1. Th3P4-type La₃Se₄, P incorporated on the Se sublattice, dopant: P, 6.25%: r2SCAN+D4 near-Fermi-level density of states (DOS, window half-width ≈ 0.4 eV) 0.638 states/eV per atom
2. calcium magnesium oxide Ca₆Mg₂O (Fm3̄m): GGA-PBEsol near-Fermi-level density of states (DOS, window half-width ≈ 0.4 eV) 0.844 states/eV per atom
3. TiAu2Zn2 (Cmcm), neutral Zn vacancy (14-fold site), 30-atom cell: LDA near-Fermi-level density of states (DOS, window half-width ≈ 0.4 eV) 0.522 states/eV per atom
4. ordered CoGa₀.₂₅Al₀.₇₅ (Pmmm): AM05 near-Fermi-level density of states (DOS, window half-width ≈ 0.4 eV) 0.535 states/eV per atom
5. niobium monoxide (Pm3̄m), Li incorporated on the Nb sublattice, dopant: Li, 16.7%: r²SCAN near-Fermi-level density of states (DOS, window half-width ≈ 0.4 eV) 0.379 states/eV per atom
6. Ba₂Pd₃AuIn₄ intermetallic (C222): MS-PBEl near-Fermi-level density of states (DOS, window half-width ≈ 0.4 eV) 0.540 states/eV per atom
7. Zn₂Al₃ intermetallic (P3̄m1): vdW-DF-cx near-Fermi-level density of states (DOS, window half-width ≈ 0.4 eV) 0.363 states/eV per atom
8. B2 CoGa (Pm3̄m), Fe incorporated on the Co sublattice, on 1 of 16 sublattice sites: OFR2 near-Fermi-level density of states (DOS, window half-width ≈ 0.4 eV) 0.554 states/eV per atom
9. Ti₂Ni₃CuAl₂ intermetallic (P3m1): GAM near-Fermi-level density of states (DOS, window half-width ≈ 0.4 eV) 0.716 states/eV per atom
10. titanium germanide Ti₃Ge (I4/mmm), Sn incorporated on the Ge sublattice, on 1 of 9 sublattice sites: r²SCAN near-Fermi-level density of states (DOS, window half-width ≈ 0.4 eV) 1.017 states/eV per atom
11. ScCoCuSn intermetallic (F4̄3m), neutral Cu vacancy, 32-atom supercell: GGA-PBEsol (remark: doubtful: the cells may differ in a second way, such as a distortion that only some of them made, so their differences needn't come from the stated change) near-Fermi-level density of states (DOS, window half-width ≈ 0.4 eV) 0.743 states/eV per atom
12. WMoGeSi₃ (P4mm), neutral Mo antisite on the W site, 24-atom supercell: LDA near-Fermi-level density of states (DOS, window half-width ≈ 0.4 eV) 0.157 states/eV per atom
13. Ti₃VRu₈Ni₄ intermetallic (I4/mmm): r²SCAN near-Fermi-level density of states (DOS, window half-width ≈ 0.4 eV) 0.880 states/eV per atom, formation energy referenced to the P4/mmm phases of VRu₂Ni and TiRu₂Ni -2.083 meV per atom
14. TiPd₂Zn₃ intermetallic (P4mm): r²SCAN near-Fermi-level density of states (DOS, window half-width ≈ 0.4 eV) 0.464 states/eV per atom, spin polarization around the Fermi energy 4.52 %, largest on-site spin moment 0.443 μ_B
15. La₂Pd₆Sn intermetallic (P3̄), neutral interstitial La, 27-atom supercell: r²SCAN (remark: doubtful: the average over energy may be far from the value at the Fermi level itself, and can even change the other way) near-Fermi-level density of states (DOS, window half-width ≈ 0.4 eV) 0.483 states/eV per atom
16. Co₂AgCu₄ intermetallic (R3m), Au incorporated on the Co sublattice (site 1 of 2), dopant: Au, 12.5%: r²SCAN near-Fermi-level density of states (DOS, window half-width ≈ 0.4 eV) 0.489 states/eV per atom, spin polarization around the Fermi energy -45.29 %, total spin moment per cell 13.22 μ_B, largest on-site spin moment 1.959 μ_B
17. TiNi₇ intermetallic (Fm3̄m): SCAN+rVV10 near-Fermi-level density of states (DOS, window half-width ≈ 0.4 eV) 0.896 states/eV per atom, spin polarization around the Fermi energy -63.00 %, largest on-site spin moment 0.985 μ_B
18. LaAu2Ge2 (I4/mmm): vdW-DF2 near-Fermi-level density of states (DOS, window half-width ≈ 0.4 eV) 0.323 states/eV per atom
19. YCu₆O₈Cl (Fm3̄m), Zn incorporated on the Cu sublattice, on 1 of 12 sublattice sites: r²SCAN near-Fermi-level density of states (DOS, window half-width ≈ 0.4 eV) 0.404 states/eV per atom
20. Y₄RuIr intermetallic (C2/c): HSE near-Fermi-level density of states (DOS, window half-width ≈ 0.4 eV) 0.627 states/eV per atom
21. titanium tantalum silicide Ti₂TaSi₆ (C222), Nb incorporated on the Ta sublattice, on 1 of 4 sublattice sites: r2SCAN+SOC near-Fermi-level density of states (DOS, window half-width ≈ 0.4 eV) 0.296 states/eV per atom
22. magnesium rhodium palladium boride MgRh₂PdB (P2/m), Li incorporated on the Pd sublattice, on 1 of 6 sublattice sites: GGA-PBEsol near-Fermi-level density of states (DOS, window half-width ≈ 0.4 eV) 0.703 states/eV per atom
23. ordered Sn₀.₅Si₃.₅C (Cm), neutral C vacancy (next to 2 Si), 30-atom supercell: rev-vdW-DF2 near-Fermi-level density of states (DOS, window half-width ≈ 0.4 eV) 0.201 states/eV per atom
24. Cd₂Sn₂S₃Te (P4mm): HSE near-Fermi-level density of states (DOS, window half-width ≈ 0.4 eV) 0.079 states/eV per atom